1. HfO2 in Pca21, Si on Hf's site, charge +1, spin 1/2, about C1 symmetry: DFT-HSE06 (remark: the electron may be partly the host's own) combined contribution of all hafnium atoms to the net spin magnetisation -0.01 electrons, combined contribution of all oxygen atoms to the net spin magnetisation 1.02 electrons, combined contribution of all silicon atoms to the net spin magnetisation -0.01 electrons